With PBEsol, we obtain for Sr2SnO4 (P42/ncm, No. 138) (+1% uniaxial strain along [001]) a volume of 14.9 Å3/atom.
Calculations on Ba2IrCuIn4 (Amm2, No. 38) with SOGGA (remark: doubtful: it includes the strain energy of another functional's geometry) yield a formation energy of -0.32 eV/atom.
With MACE-MPA-0 (machine-learned potential), we obtain for Si7Ge2Sn5 (R3m, No. 160) (at 3 GPa) a volume of 24.8 Å3/atom.
Calculations on SnSi6C3Ge4 (Cm) (-1.5% uniaxial strain along [100]) with r²SCAN yield a calculated energy gap of 0.00 eV.
Calculations on BaLuO6I (P312) with PBEsol yield an a of 5.547 Å, a unit-cell edge length c of 5.516 Å, a ρ_calc of 6.047 g/cm3 and a ⟨d_NN⟩ of 2.022 Å.
With PET-OMat-S (machine-learned potential), we obtain for LuCo5 (P6/mmm) a formation energy of -0.13 eV/atom.
With DSH, we obtain for ordered In0.5Ga0.5Te0.5S2.5 (P1, No. 1) a calculated energy gap of 2.97 eV.
Calculations on Ti2Cl3Br3 (Amm2) with rSCAN yield a calculated energy gap of 0.39 eV.